DFT-HSE06 predicts that TaNi in P4/mmm (on the lattice of TaPt) has a magnetization M of 0.2 μB per atom.
EAM (force field) predicts that AgTi₂ in I4/mmm (-1.5% axial strain in the [001] direction) has an elastic strain energy of 0.641 meV/atom and a uniaxial stress (+ tensile, − compressive) of -0.688 GPa.
DFT-PBEsol gives In₅AuSc in P4/mmm a second-order elastic constant C33 of 84.57 GPa, a second-order elastic constant C44 of 6.11 GPa, a Voigt-Reuss-Hill Poisson ratio ν_VRH of 0.426, a longitudinal sound velocity vl (polycrystalline) of 3.115 km s⁻¹, a polycrystalline transverse sound velocity of 1.117 km s⁻¹ and a θD from the mean sound velocity of 133.1 K.
DFT-HSE06 gives ZnTe in P6₄22 (-0.8% axial strain in the [11̄00] direction) a computed Eg of 1.4 eV. In the lab, unstrained ZnTe (phase not stated) shows a band gap of 2.25 eV (direct, mainly room-temperature values).
r²SCAN+D3(BJ) predicts that InGaSe2 in P3m1 (at 1.5 GPa) (remark: without LO-TO splitting) has a highest Γ-point phonon frequency of 277 1/cm.
DFT-HSE06 predicts that Ta₂BaO₆ in P3̄1m (biaxially strained by +1.5% in the (112̄0) plane) has a computed lowest direct band-gap energy E_dir of 6.059 eV. Measurements on unstrained Ta2BaO6 (tetragonal, P4/mbm) find a band gap of 3.8 eV.
DFT-PBEsol predicts that Pb2SeTe in R-3m has a cell parameter a of 4.434 Å, a c-axis lattice parameter of 43.42 Å, a ρ of 8.367 g/cm3 and a mean nearest-neighbour (NN) spacing of 3.117 Å.
DFT-r2SCAN gives Ga₂AgY₃ in P4/mmm (lattice fixed to that of Sc₃AgGa₂) a minimum optical phonon frequency ω_min at the Γ point (imaginary modes negative) of 97.67 1/cm.
DFT-HSE06 predicts that TlZnSr₄ in P4/mmm has a formation energy from the elements of -0.2 eV/atom.
DFT-PBEsol gives AlSb3S2Se4 in Cm a minimum optical phonon frequency ω_min at the Γ point (imaginary modes negative) of -30.64 1/cm.
DFT-r2SCAN gives Mo₂CaO₄ in I4₁/amd a mean atomic volume of 12 Å³/atom.
r²SCAN-L gives ScBa₂O₃ in Immm (+1.5% axial strain in the [001] direction) a density of states within about 0.2 eV of the Fermi energy of 0.126 states/eV per atom, an elastic strain energy of 1.528 meV/atom and a uniaxial stress (+ tensile, − compressive) of 1.887 GPa.